Ir$_{15}$Nb$_2$Ta$_3$ (space group R$\bar{3}$m) / r²SCAN / shear modulus: 214 GPa / Young's modulus: 531 GPa
GaMoSbSe5 (space group P-1), no spin / r²SCAN+rVV10 / density: 5.70 g/cm³ / cohesive energy: 3.73 eV/atom
CoSiZn$_2$ (space group F$\bar{4}$3m) / r²SCAN / energy of formation: 0.16 eV per atom
(0 1 0) GaGe$_2$InSnTe surface (space group Pmma) / r²SCAN+rVV10 / surface energy: 0.72 J/m²